DFT results

According to SOGGA, NiPdSiSr (R3m) has a density of states within about 0.2 eV of the Fermi level of 0.555 states/eV per atom and a mean Fermi velocity of 5.717 10⁵ m/s.

At the DFT-PBEsol level, Ag$_2$Cu$_5$Ni (Pmmm) shows a density of states within about 0.2 eV of the Fermi level of 0.362 states/eV per atom.

According to mBEEF, InRh$_2$V$_2$ (I4/mmm) (in the unit cell of Ta$_2$Rh$_2$In) has a density of states within about 0.2 eV of the Fermi level of 0.902 states/eV per atom.

At the SCAN+rVV10 level, cubic perovskite BaNbO3 (Pm-3m) (+1% biaxial strain in the (111) plane) shows a density of states within about 0.2 eV of the Fermi level of 0.253 states/eV per atom, an energy relative to the unstrained cell of 2.522 meV/atom and a mean in-plane stress, positive in tension of 3.167 GPa.

According to r2SCAN+rVV10, Co$_2$MnPdRu$_2$ (P4mm) (remark: not the ground state; doubtful: it relaxed to a cell whose proportions differ from the given one's by over 8%) has a density of states within about 0.2 eV of the Fermi level of 0.675 states/eV per atom, a spin polarisation near the Fermi level of -0.93 %, a largest spin moment on one atom of 3.888 μB and an orbital moment of the most magnetic element of 0.012 μB.

At the DFT-PBEsol level, AgNiRh$_5$ (R3m) shows a density of states within about 0.2 eV of the Fermi level of 1.302 states/eV per atom, a spin polarisation near the Fermi level of -6.66 % and a largest spin moment on one atom of 0.391 μB.

At the BLYP level, Co$_7$Ga (I4/mmm) shows a density of states within about 0.2 eV of the Fermi level of 1.282 states/eV per atom, a spin polarisation near the Fermi level of -77.46 % and a largest spin moment on one atom of 1.502 μB.

At the WC level, Fe$_2$Ga$_3$Pt (P4/mmm) shows a density of states within about 0.2 eV of the Fermi level of 0.800 states/eV per atom and a largest spin moment on one atom of 0.000 μB.

At the hybrid DFT (HSE06) level, rock-salt ScSb (Fm-3m) shows a density of states within about 0.2 eV of the Fermi level of 0.118 states/eV per atom.

At the DFT-PBEsol level, Cd$_2$SSnTe$_2$ (Imm2) (in the unit cell of SnGe$_2$STe$_2$) shows a density of states within about 0.2 eV of the Fermi level of 0.213 states/eV per atom.

At the WC level, Ag$_3$Bi$_2$Cu$_2$Ni (R3m) shows a density of states within about 0.2 eV of the Fermi level of 0.339 states/eV per atom.

At the mBEEF level, diyttrium carbide electride shows a density of states within about 0.2 eV of the Fermi level of 0.697 states/eV per atom and a mean Fermi velocity of 2.129 10⁵ m/s.

At the DFT (LDA) level, ZrSi$_2$ (zirconium disilicide) (Cmcm) (under 20 GPa pressure) shows a density of states within about 0.2 eV of the Fermi level of 0.177 states/eV per atom.

At the DFT (LDA) level, Co4Pt5In (P4/mmm) shows a density of states within about 0.2 eV of the Fermi level of 1.115 states/eV per atom, a spin polarisation near the Fermi level of -57.12 %, a shear modulus (Hill average) of 94.34 GPa, a Young's modulus (Hill average) of 251.2 GPa, an elastic constant C11 of 434.4 GPa and an elastic constant C12 of 126.1 GPa.

At the DFT (r2SCAN) level, Sc6ZrNb (Pmm2) shows a density of states within about 0.2 eV of the Fermi level of 1.333 states/eV per atom.

At the DFT (r2SCAN) level, OPRuY (P4/nmm) (ε$_{biax}$ = +0.5% in the (001) plane) shows a density of states within about 0.2 eV of the Fermi level of 0.283 states/eV per atom, an energy relative to the unstrained cell of 0.749 meV/atom and a mean in-plane stress, positive in tension of 1.415 GPa.

According to DFT (r2SCAN), hexagonal Ni$_3$Sn (under uniaxial strain of -1% in the [0001] direction) (remark: doubtful: the average over energy may be far from the value at the Fermi level itself, and can even change the other way) has a density of states within about 0.2 eV of the Fermi level of 0.567 states/eV per atom.

At the r2SCAN+SOC level, Cu$_4$Pd$_5$ (I4/mmm) shows a density of states within about 0.2 eV of the Fermi level of 0.698 states/eV per atom.

At the WC level, Co2PtPdNi4 (Pmm2) shows a density of states within about 0.2 eV of the Fermi level of 1.476 states/eV per atom, a spin polarisation near the Fermi level of -76.01 % and a largest spin moment on one atom of 1.854 μB.

According to DFT-PBEsol, AgGe$_2$P$_3$ (Imm2) has a density of states within about 0.2 eV of the Fermi level of 0.119 states/eV per atom, a shear modulus (Hill average) of 36.16 GPa, a Young's modulus (Hill average) of 94.01 GPa, a Poisson's ratio (Hill average) of 0.300, a longitudinal speed of sound in a polycrystal of 5.225 km/s and a transverse speed of sound in a polycrystal of 2.793 km/s.

According to mBEEF, CoIr$_2$Zr (P4/mmm) (-3.6% biaxial strain in (100), no Poisson relaxation) has a density of states within about 0.2 eV of the Fermi level of 0.673 states/eV per atom, a mean Fermi velocity of 4.774 10⁵ m/s, an energy relative to the unstrained cell of 80.78 meV/atom and a mean in-plane stress, positive in tension of -27.20 GPa.

According to DFT-PBEsol, Co$_6$Cu$_2$FeNi (Amm2) (in the unit cell of Co$_6$Pd$_2$FeNi) has a density of states within about 0.2 eV of the Fermi level of 0.953 states/eV per atom, a spin polarisation near the Fermi level of -64.11 % and a largest spin moment on one atom of 2.665 μB.

According to DFT (r2SCAN), Pd3Ag2 (P4/mmm) (+2% biaxial strain in the (001) plane, other dimensions held) has a density of states within about 0.2 eV of the Fermi level of 0.795 states/eV per atom, an energy relative to the unstrained cell of 11.68 meV/atom and a mean in-plane stress, positive in tension of 5.401 GPa.

According to DFT-PBEsol, Ag$_2$Ba$_2$GaPbZn$_4$ (C2) has a density of states within about 0.2 eV of the Fermi level of 0.476 states/eV per atom.

According to AM05, Ni2CuAl4 (R-3m) has a density of states within about 0.2 eV of the Fermi level of 0.472 states/eV per atom.

According to DFT-PBEsol, MgPtGa (I4mm) has a density of states within about 0.2 eV of the Fermi level of 0.272 states/eV per atom, a mean Fermi velocity of 8.410 10⁵ m/s, a shear modulus (Hill average) of 38.69 GPa, a Young's modulus (Hill average) of 104.2 GPa, an elastic constant C11 of 144.4 GPa and an elastic constant C12 of 131.7 GPa.

According to SCAN+rVV10, Ba3Pb4 (Immm) has a density of states within about 0.2 eV of the Fermi level of 0.639 states/eV per atom.

According to WC, B2 CoFe (+1.6% uniaxial deformation along [001], cell otherwise fixed) has a density of states within about 0.2 eV of the Fermi level of 0.811 states/eV per atom, a mean Fermi velocity of 3.688 10⁵ m/s, a spin polarisation near the Fermi level of -61.14 % and a largest spin moment on one atom of 2.756 μB. In the lab, unstrained CoFe (Pm-3m) shows an ordered moment of 2.9 μB (for Fe).

According to DFT (LDA), Ir$_2$Nb$_3$Zr$_3$ (Pmm2) (in the unit cell of Ti$_3$Nb$_3$Ir$_2$) has a density of states within about 0.2 eV of the Fermi level of 0.745 states/eV per atom.

At the DFT (r2SCAN) level, Pt2Mo-type Ni$_2$V shows a density of states within about 0.2 eV of the Fermi level of 0.832 states/eV per atom and a mean Fermi velocity of 3.580 10⁵ m/s.

According to DFT (r2SCAN), Cu$_3$Ti$_4$W (P4/mmm) (-4.5% biaxial strain in (100), no Poisson relaxation) has a density of states within about 0.2 eV of the Fermi level of 0.764 states/eV per atom, a spin polarisation near the Fermi level of 1.12 %, a largest spin moment on one atom of 0.704 μB, an energy relative to the unstrained cell of 67.31 meV/atom and a mean in-plane stress, positive in tension of -17.08 GPa.

At the HSE12s level, Ga$_2$In (I4/mmm) (ε$_{biax}$ = +1% in the (001) plane) shows a density of states within about 0.2 eV of the Fermi level of 0.381 states/eV per atom and a mean Fermi velocity of 14.57 10⁵ m/s.